DFT results

A (110) slab of AuCu [Pm-3m] (8.6 Å film) was studied in WC (remark: doubtful: it includes the strain energy of another functional's geometry), where its specific surface energy equals 1.26 J/m2.
A selenium dopant on an oxygen site (Se_O) (next to 2 Ge and 1 Sn) in ordered Sn0.5Ge0.5O2 [Cmmm] (1 in 16) was studied in r²SCAN, where its substitution energy equals 5.34 eV.
A niobium dopant on a silicon site (Nb_Si) in SiTe2 (silicon ditelluride) [C2/c] (1 in 12) was studied in r2SCAN+D3(BJ), where its unit cell dimension a equals 11.66 Å, its b lattice parameter equals 6.696 Å, its cell length c equals 6.438 Å, its mean dopant–neighbour distance over the 4 closest atoms equals 2.661 Å and its change in average atomic volume equals 0.423 %.
BaMgGa4 [P6/mmm] was studied in HSE12s, where its density of states N(E) averaged over approximately EF ± 0.4 eV equals 0.401 states/eV per atom.
A 2D sheet of Hf2VS4Se2 [C2/m] (2 layers) was studied in HSEsol, where its ionisation energy equals 6.23 eV.
V2MnPd6 [C2/m] was studied in SevenNet-l3i5 (machine-learned potential) (remark: without LO-TO splitting), where its highest phonon wavenumber at q = 0 (without LO–TO splitting) equals 223 cm⁻¹.
Within MACE-MPA-0 (machine-learned potential), a neutral lithium vacancy (V_Li) (site 2 of 3) in Li5IrO4 [C2/m] (30-atom cell, from the pure elements) is found to have a defect formation energy of 2.30 eV.
A (11-20) slab of CdZn4S2Te3 [R3m] (4.2 Å film) was studied in HSE06, where its ionisation energy equals 6.22 eV.
Within HISS, a (110) slab of V2MoAu [P4/mmm] (11.0 Å film) (remark: doubtful: it includes the strain energy of another functional's geometry) is found to have a specific surface energy of 2.20 J/m2.
Within r²SCAN, a cobalt dopant on a copper site (Co_Cu) (9-fold site) in SrNi4Cu8 [I4/mmm] (3.12% Co) is found to have a unit cell dimension a of 8.427 Å, a cell length c of 4.723 Å, a mean dopant–neighbour distance over the 9 closest atoms of 2.532 Å and a change in average atomic volume of 0.003 %.
HfSn3S4Se4 [Cm] was studied in MACE-MPA-0+D3(BJ) (machine-learned potential), where its V/N equals 23.5 Å^3/atom.
Within MACE-MPA-0 (machine-learned potential), a neutral yttrium-on-iron antisite defect (Y_Fe) in YFeB [P4/nmm] (24-atom cell, from the pure elements) is found to have a defect formation energy of 3.29 eV.
Within HSE06, ZrNb2Pt [Ama2] (remark: doubtful: it includes the strain energy of another functional's geometry) is found to have a ΔHf of -0.56 eV atom⁻¹.
Within PBEsol, a (100)-cut slab of Ba2SrS3 (about 11 Å thick ({110} on the underlying cubic axes), with Ra for the outermost Ba) is found to have an ionisation energy of 3.62 eV.
Within vdW-DF2, Pb5SSe2Te2 [Immm] (remark: doubtful) is found to have a CBM effective mass of 0.16 m₀.
The (110) surface of HgPb2Br4 [C2/m] (4.2 Å film) was studied in r²SCAN, where its EA equals 3.76 eV.
Within r²SCAN, RbCdInBr6 [P312] is found to have an incompressibility of 14 GPa.
A neutral Hf-on-Zn antisite in HfNi2ZnAl4 [I4/mmm] (32-atom cell) was studied in PBEsol, where its density of states N(E) averaged over approximately EF ± 0.4 eV equals 0.418 states/eV per atom.
wurtzite zinc sulphide [P63mc] was studied in TPSSh, where its calculated widest gap in the density of states around EF equals 3.064 eV and its calculated ε(lowest unoccupied) − ε(highest occupied) equals 3.064 eV. In the lab, it shows a band gap of 3.91 eV (2H, 2 K, gap at Gamma).
Within PBEsol, a (110)-cut slab of Hf2MnRh (about 9 Å thick) is found to have a workfunction of 4.26 eV.
A neutral palladium-on-platinum antisite defect (Pd_Pt) (next to 8 Fe and 4 Pt) in Fe5Pt4Pd [C2/m] (30-atom cell) was studied in PBEsol, where its average outward displacement of the defect's nearest neighbors equals 0.000 Å and its maximum atomic displacement in the host lattice equals 0.019 Å.
Within PBEsol, a neutral antimony vacancy (V_Sb) (site 1 of 2) in ordered InP0.5Sb0.5 [P-3m1] (36-atom cell, from the pure elements) is found to have a defect formation energy of 0.10 eV.
A neutral selenium vacancy (V_Se) (site 1 of 4) in Sn3Ge5Se5Te3 [Cm] (32-atom cell, from the pure elements) was studied in rVV10, where its defect formation energy equals 2.05 eV.
Within r²SCAN, a (10-10) slab of Y3Rh2Au3 [P-62m] (12.3 Å film) is found to have a mean nearest-neighbor separation of 2.792 Å, a distance between the top and bottom atomic planes of the slab of 10.75 Å and a minimum distance between any two atoms of 2.735 Å.